DFT results

We ran r2SCAN+rVV10 on a zinc-blende AlSb(110)/cubic ScPdSb(110) stack and found that its work of separation is 1.87 J/m², its shortest distance across is 2.68 Å and its interface dipole is 0.0658 eV.